Calculated properties

We ran GGA-PBE on half-Heusler LuAuSn (uniaxial [001] strain of -0.8%) and found that its density is 11.13 g/cc, its mean nearest-neighbour (NN) spacing is 2.876 Å, its minimum distance from Sn to its nearest neighbors is 2.876 Å, its largest Sn–ligand distance in the first coordination shell is 2.876 Å and its mean strain normal to the load axis is 0.262 %.
We ran GGA-PBE on In2SbAs (space group P-4m2) (P-4m2 order with 22% unlike pairs) and found that its density is 5.421 g/cc, its mean nearest-neighbour (NN) spacing is 2.758 Å, its unit-cell parameter a is 4.528 Å and its unit-cell parameter c is 19.11 Å.